[DFT (r2SCAN)] PdAs2O6 (space group P-31m): ρ = 6.15 g cm⁻³, E_hull (compound itself excluded from the hull) = -22 meV per atom
[DFT (r2SCAN)] Sc2CaSi2 (space group #14): ρ = 2.84 g cm⁻³, E_hull (compound itself excluded from the hull) = 53 meV per atom, cohesive energy per atom = 4.59 eV per atom, DOS at the Fermi level = 0.64 per eV per atom
[r2SCAN+U] V10ZrO16 (space group #21): ρ = 4.61 g cm⁻³, E_hull (compound itself excluded from the hull) = 98 meV per atom
[DFT-PBEsol] Sc2BaO4 (space group #227): ρ = 4.68 g cm⁻³, E_hull (compound itself excluded from the hull) = 104 meV per atom
[DFT (r2SCAN)] Cu4O (space group #12): ρ = 7.37 g cm⁻³, E_hull (compound itself excluded from the hull) = 39 meV per atom, cohesive energy per atom = 3.95 eV per atom, DOS at the Fermi level = 0.13 per eV per atom
[r2SCAN+U] SrMnO6S (space group #2): ρ = 3.91 g cm⁻³, E_hull (compound itself excluded from the hull) = 99 meV per atom
[r2SCAN+U] ZnSrO2 (space group #63): ρ = 5.19 g cm⁻³
[r2SCAN+U] NiTiSiO5 (space group C2/m): ρ = 3.74 g cm⁻³, E_hull (compound itself excluded from the hull) = 36 meV per atom